Simulation summary

Y<sub>2</sub>PdPt<sub>3</sub>Ga<sub>4</sub> (P-4m2, #115) | r²SCAN | number of electrons in occupied 4s states per Ga atom: 1.1 | centre of gravity of the occupied Ga 4s states with respect to the Fermi energy: -7.04 eV | number of electrons in occupied 4p states per Ga atom: 2.3 | centre of gravity of the occupied Ga 4p states with respect to the Fermi energy: -3.45 eV